r2SCAN run on Sc6RuZn5 (Cmmm) finished: Re ε_r at 633 nm wavelength = 3.5, imaginary part of the relative permittivity at 633 nm = 17
r2SCAN run on YIr2Si (I41/amd) finished: Re ε_r at 633 nm wavelength = 2.7, imaginary part of the relative permittivity at 633 nm = 23
r2SCAN run on Ba7Al13 (P-3m1) finished: Re ε_r at 633 nm wavelength = 0.29, imaginary part of the relative permittivity at 633 nm = 20
r2SCAN run on FeNiCu (Imm2) finished: Re ε_r at 633 nm wavelength = -3.6, imaginary part of the relative permittivity at 633 nm = 25